antisite Si (Mo site, 1.5 Å deep) in Si-terminated Mo₃Si(110), Si displaced from the lattice site after relaxation; rev-vdW-DF2; height of Si above the clean surface's top atoms -0.66 Å; displacement of Si from the lattice site 0.87 Å; distance from Si to the nearest Si 2.40 Å; distance from Si to the nearest Mo 2.48 Å; Bader charge of Si -0.08 e; largest displacement of a host atom 0.12 Å
antisite Si (Pt site, 4.0 Å deep) in Si-terminated PtSi(011), unit cell with b < a < c; rev-vdW-DF2; height of Si above the clean surface's top atoms -3.98 Å; displacement of Si from the lattice site 0.27 Å; distance from Si to the nearest Si 2.35 Å; distance from Si to the nearest Pt 2.53 Å; Bader charge of Si 0.36 e; largest displacement of a host atom 0.34 Å
Si in place of one Co atom in the top plane of the ferromagnetic Co(0001) surface; rev-vdW-DF2; height of Si above the clean surface's top atoms 0.06 Å; displacement of Si from the lattice site 0.06 Å; distance from Si to the nearest Co 2.48 Å; Bader charge of Si 0.06 e; change in the slab's magnetic moment -3.0 μB; largest displacement of a host atom 0.03 Å
Si in place of one Ti atom 4.2 Å below the Si-terminated C49-TiSi2(021) surface, axes a < c < b; rev-vdW-DF2 (remark: the real surface would probably be partly covered by its own adatoms); height of Si above the clean surface's top atoms -3.80 Å; displacement of Si from the lattice site 0.55 Å; distance from Si to the nearest Si 2.39 Å; Bader charge of Si 0.09 e; largest displacement of a host atom 0.18 Å
Mo(110) slab with a single Si-for-Mo substitution at 2.1 Å depth; rev-vdW-DF2; height of Si above the clean surface's top atoms -2.16 Å; displacement of Si from the lattice site 0.04 Å; distance from Si to the nearest Mo 2.67 Å; Bader charge of Si -0.35 e; largest displacement of a host atom 0.09 Å
Si adatom on the mixed Al/Sc-terminated Al₃Sc(111) surface, Si coverage 1.1 atoms/nm², lowest-energy site; rev-vdW-DF2; height of Si above the clean surface's top atoms 1.06 Å; distance from Si to the nearest Al 2.45 Å; Bader charge of Si -1.58 e
Rh(111) slab with a single Si-for-Rh substitution at 4.3 Å depth; rev-vdW-DF2; height of Si above the clean surface's top atoms -4.36 Å; displacement of Si from the lattice site 0.02 Å; distance from Si to the nearest Rh 2.66 Å; Bader charge of Si 0.68 e; largest displacement of a host atom 0.03 Å
atomic Si on the Ru(0001) surface, 1.7 Si atoms/nm², most stable site; rev-vdW-DF2; height of Si above the clean surface's top atoms 1.73 Å; distance from Si to the nearest Ru 2.36 Å; Bader charge of Si 0.50 e
one Si atom replacing one Al atom 4.0 Å under the Al-terminated (110) face of Al₃Ti; rev-vdW-DF2; height of Si above the clean surface's top atoms -3.98 Å; displacement of Si from the lattice site 0.02 Å; distance from Si to the nearest Ti 2.59 Å; distance from Si to the nearest Al 2.88 Å; Bader charge of Si -1.25 e; largest displacement of a host atom 0.14 Å
substitutional Si on one Al site 4.7 Å below the Al-terminated θ-CuAl₂(001) surface; rev-vdW-DF2; height of Si above the clean surface's top atoms -4.71 Å; displacement of Si from the lattice site 0.01 Å; distance from Si to the nearest Cu 2.54 Å; distance from Si to the nearest Al 2.59 Å; Bader charge of Si -0.60 e; largest displacement of a host atom 0.12 Å